DFT results

## atomic H adsorbed on Ru(0001) precovered with 1.3 cod per nm², 1.59 nm² cell, cod: 1,5-cyclooctadiene
RPBE//rev-vdW-DF2 results
remark: the same calculation in rev-vdW-DF2 missed its lab check on clean surfaces; the clean surface's cell may differ in width
shift in adsorption energy vs. the clean surface (positive if weaker): 0.01 eV

## amorphous InGaO_x (In/Ga = 3/1), O atom (neighbours Ga at 1.97 Å (which has 5 O), Ga at 2.05 Å (6 O), In at 2.33 Å (6 O), In at 2.33 Å (6 O)), pristine, quenched model 6, 1 eV broadening, energies calibrated against the measured ZnO peak
LAK with a full core hole on r2SCAN geometries results
remark: not checked against measurements; a learned potential made the glass
O K-edge absorption cross section at the 1st of 3 peaks: 0.92 Mb
O K-edge absorption cross section at the 2nd of 3 peaks: 0.56 Mb
O K-edge XANES intensity at the top of peak 3 of 3 (as a cross section): 0.87 Mb

## Si (silicon), Sn–Te complex (SnSi–TeSi), charge-state-specific ground-state geometry
HSE06 results
remark: a charge isn't stable at this strain
change in defect formation energy at +2% biaxial strain in the (001) plane, most favorable orientation, charge state 0: -421 meV

## amorphous 1:4:1 indium-gallium-zinc oxide, Ga atom (bonded to 4 O at 1.81 to 1.85 Å), quenched sample no. 8, free of defects
HSE06 on r2SCAN geometries results
remark: such values missed their lab check; a learned potential made the glass
gallium-71 quadrupolar coupling C_Q: 14.4 MHz

## amorphous 5:1:6 indium-gallium-zinc oxide, O atom (bonded to 2 In and 1 Ga; 2.84 Å from the defect) at an O vacancy holding one H (charge +1; as H on metal; the missing O was bonded to 2 In and 2 Zn; nearest metals Zn at 2.0 Å, In at 2.1 Å, In at 2.1 Å, Ga at 3.7 Å and Ga at 3.7 Å)
r2SCAN results
remark: such values missed their lab check; a learned potential made the glass; includes a lasting rearrangement of the glass
¹⁷O NMR quadrupolar coupling parameter C_Q: 4.49 MHz
asymmetry η_Q of the quadrupole coupling tensor: 0.51

## cubic BAs (F-43m), Ni on B's site, in its lowest form at each charge
HSE06 results
remark: not checked against measurements
defect level E(0/-1) − E_v, hydrostatic strain with ΔV/V₀ = -1.5%: 0.595 eV
defect level E(0/-1) − E_v, hydrostatic strain with ΔV/V₀ = +1.5%: 0.579 eV
ε(0/-1) − E_VBM at -2% (001) biaxial strain, lowest-energy orientation: 0.430 eV
ε(0/-1) − E_VBM at +2% (001) biaxial strain, lowest-energy orientation: 0.303 eV
Fermi level above E_V at which the stable charge state changes between 0 and -1, for the lowest-energy defect orientation at -1% strain under uniaxial stress along [110]: 0.492 eV
Fermi level above E_V at which the stable charge state changes between 0 and -1, for the lowest-energy defect orientation at +1% strain under uniaxial stress along [110]: 0.472 eV

## AlN (aluminum nitride), Ru at an interstitial site (Ru_i), charge state +2, free-carrier scattering neglected, defect concentration 1 × 10²⁰ cm⁻³, T = 300 K, RTA
PBEsol (partly with r2SCAN force constants) + T-matrix and Boltzmann transport results
remark: the same calculation in r2SCAN missed its lab check on dopants that give free carriers; the defect's scattering is probably a little low
frequency up to which the spectral thermal conductivity integrates to 50% of κ_lat: 3.2 THz
phonon MFP Λ at κ_cum/κ_L = 50%: 240 nm

## ScF3(100) at its fivefold site, reaction Sc* + 3 F* + NH3(g) → Sc vacancy + ScF2(NH2)(g) + HF(g) at a top Sc atom (originally bonded to 5 F), 1.62 nm² cell
RPBE//r2SCAN+rVV10 results
remark: r2SCAN+rVV10 missed its lab check on which materials etch; includes a rearrangement of the surface; the vacancy's form may be peculiar to r2SCAN+rVV10
overall reaction energy per atom removed: 5.90 eV

## β-Si3N4(0001) covered with NH2 (6.0 nm⁻²) and NH (6.0 nm⁻²), band of the N-N stretch of NH2 bonded to N (one mode per cell) at the reacting site after the step N-MoF5* + N2H4 → N-MoF4(NHNH2)* + HF (earlier: MoF6 binds at N-H and loses F as HF; one surface proton had also moved), cell area 1.5 nm²
rev-vdW-DF2 results
remark: not checked against measurements; the product may have lower forms
infrared intensity per cell for polarization perpendicular to the surface: 0.1 km/mol

## amorphous InGaZnO4 (cooled at 3 K/ps), O atom (neighbours Ga at 2.00 Å (which has 5 O), Zn at 2.10 Å (4 O), In at 2.14 Å (5 O), In at 2.43 Å (6 O); 1.91 Å from the defect) at an O vacancy (charge +2; the missing O was bonded to 2 In and 2 Ga; nearest metals Ga at 2.0 Å, Ga at 2.3 Å, In at 2.5 Å, In at 2.5 Å and Ga at 3.0 Å), 1 eV broadening, energy scale calibrated to ZnO's measured peak
LAK with a full core hole on r2SCAN geometries results
remark: not checked against measurements; a learned potential made the glass
O K-edge absorption cross section at the 1st of 2 peaks: 1.18 Mb
O K-edge absorption cross section at the 2nd of 2 peaks: 0.52 Mb

## GaAs (gallium(III) arsenide), Ga–N complex (GaAs–NAs), charge-state-specific ground-state geometry
HSE06 results
remark: the spin is unsure
relaxation volume ΔV_rel of the 0 charge state: -24.8 Å³
(dE_f/dε_∥)_min over orientations, (001) biaxial strain, tension positive, q = 0: 110 meV/%
(dE_f/dε_∥)_max over orientations, (001) biaxial strain, tension positive, q = 0: 137 meV/%
rate of change of the formation energy with uniaxial-stress tensile strain along [110], q = 0, lowest value over orientations: 29 meV/%
highest slope of formation energy vs. tensile strain among defect orientations, uniaxial stress along [110], charge 0: 78 meV/%

## bare Ni(111), ordered monolayer of the phosphonic acid C6H7O3P (R-PO(OH)2 → RPO3H* + ½ H2, R = phenyl), 4.81 molecules per nm², 2 per cell
BEEF-vdW on rev-vdW-DF2 geometries results
remark: this kind of calculation missed its lab check; such changes were mostly too negative
ΔWF upon coating: -1.39 eV